Computed values

1. InGaTe2 (R3m, no. 160): r2SCAN volume 34.5 Å³ per atom
2. Ca2U2N5 (Cmcm, no. 63): r2SCAN volume 15.8 Å³ per atom
3. RhOCl (Pmmn): r2SCAN+rVV10 volume 16.1 Å³ per atom
4. Tc(SeO3)2 (Pa-3, no. 205): r2SCAN volume 14.8 Å³ per atom